First-principles data

DFT (r2SCAN) predicts that intermetallic Pt2Au3 in R-3m has a bare plasma frequency ω_pl of 6.17 eV, a Fermi-surface rms average of v_F of 6.11 ×10⁵ m/s, a λ × ρ_0 of 8.87 ×10⁻¹⁶ Ω m², a minimum unscreened plasma frequency of 5.60 eV, a largest principal value of ω_p of 6.43 eV and a ρ × λ (best axis) of 7.62 ×10⁻¹⁶ Ω m².